Computed values

[GGA-PBE] tetragonal LaCuSb2 (100) surface (P4/nmm, #129), 4.4 Å film: work function = 4.14 eV
[GGA-PBEsol] orthorhombic sodium germanate (Cmc21, #36): energy of formation = -1.85 eV/atom
[LDA] tetragonal Cr3GeN (100) surface (P-421m, #113), 10.6 Å film (remark: doubtful): work function = 3.57 eV
[GGA-PBE] Hg2PBr (R3m), (11-20) surface, 4.3 Å film: mean distance to the nearest neighbour = 2.483 Å, distance between the film's outermost nuclei = 3.063 Å, shortest distance between two atoms = 2.435 Å